{"formula": "amorphous InGaZnO4 with a low mass density of 5.53 g cm⁻³", "case": "Ga atom (bonded to 4 O and 1 H; to 4 O without the defect; 1.80 Å from the defect) at interstitial H (charge -1; as H on metal; nearest metals Zn at 1.7 Å, Ga at 1.8 Å, Zn at 2.2 Å, Ga at 2.9 Å and Ga at 3.1 Å)", "xc": "r2SCAN", "remark": "not checked against measurements; a learned potential made the glass; usually not the lowest form at this charge; without the cell's charged background, about 0.2 eV higher per unit of positive charge; with the core hole its sign may differ", "initial-state contribution to the Ga 1s binding energy shift from the average over Ga atoms in the defect-free film [eV]": -0.08, "Ga 1s binding energy shift without final-state effects, relative to the same atom in the absence of the defect [eV]": -0.03}
{"formula": "amorphous Ga2O3", "case": "Ga atom (with a share of the trapped electrons; neighbours O at 1.91, 1.93 and 2.07 Å; nearest metal Ga at 2.58 Å; 1.48 Å from the defect) at an O vacancy (charge 0; the missing O was bonded to 3 Ga; nearest metals Ga at 1.5 Å, Ga at 1.7 Å, Ga at 2.2 Å, Ga at 3.3 Å and Ga at 3.5 Å)", "xc": "r2SCAN", "remark": "not checked against measurements; a learned potential made the glass; with the core hole its sign may differ", "initial-state contribution to the Ga 1s binding energy shift from the average over Ga atoms in the defect-free film [eV]": 0.42, "Ga 1s binding energy shift without final-state effects, relative to the same atom in the absence of the defect [eV]": 0.06}